{"formula": "B2 AlRu", "xc": "PET-MAD-S 1.6 (machine-learned potential)", "enthalpy of formation [eV/atom]": -0.7, "lab value": "formation enthalpy -120 kJ/mol"}
{"formula": "CdIn2S4", "sg": "C2", "xc": "TPSS", "computed electronic band gap [eV]": 1.8, "lab value": "CdIn2S4 (spinel, Fd-3m): band gap 2.3 eV"}